First-principles data

RuO4-adsorbed hydroxylated bixbyite In2O3 (111) surface, 3.4 bridging OH groups/nm², molecularly adsorbed at 0.56 per nm² by r2SCAN+rVV10 → shortest bond length between an O atom of the adsorbate and an In atom of the surface 2.37 Å, shortest bond length between an Ru atom of the adsorbate and an O atom of the surface 2.36 Å, largest Ru-O bond length change upon adsorption 0.043 Å